Computed values

- single gas-phase pair of neutral H and Sr atoms, in the lowest electronic state located: scalar-relativistic r2SCAN ΔE from the lowest to the next-lowest electronic configuration found at R = 0.05 Å 0.08 eV, ΔE from the lowest to the next-lowest electronic configuration found at R = 0.1 Å 0.22 eV, ΔE from the lowest to the next-lowest electronic configuration found at R = 0.125 Å 0.36 eV, ΔE from the lowest to the next-lowest electronic configuration found at R = 0.15 Å 0.41 eV, ΔE from the lowest to the next-lowest electronic configuration found at R = 0.2 Å 0.34 eV, ΔE from the lowest to the next-lowest electronic configuration found at R = 0.25 Å 0.23 eV